Formula & Symmetry & Case & Method & Remark & VBM depth below vacuum [eV] \\
\hline
Pt$_3$TeSe$_5$ & - & 2D slab & PBEsol & doubtful & 5.68 \\
(101) Sr$_2$SbBr surface & I4$_1$/amd & thickness t = 5.8 Å & HSE06 & - & 3.39 \\